Calculated properties

Compound  System  Functional  Remark  (+2/+1) charge transition level above the VBM of 4H-SiC [eV]
an O vacancy near the interface of SiO2 on the polar faces of 4H-SiC  0.9 Å into the amorphous SiO2 from interface 1, the Si face, (0001), of 4H-SiC against SiO2  TASK  one site in one model; a metastable level in HSE06; the same calculation in HSE06 missed its lab check  0.19